Calculated properties

With DFT-HSE06, we obtain for the H-Ba pair (H_i–Ba_Hf) in m-hafnium oxide (charge 0, spin 1/2, about C1 symmetry, nucleus: Ba with 8 O at 2.39 to 3.22 Å and 1 H at 2.95 Å, part of the defect, 4.43 Å from the atom with the most spin) (remark: this charge is never the stable one; the isotropic part lacks core polarization) a principal ¹³⁷Ba hyperfine value (smallest in size) of 58.6 MHz, a principal ¹³⁷Ba hyperfine value (middle in size) of 59.0 MHz and a principal ¹³⁷Ba hyperfine value (largest in size) of 140 MHz.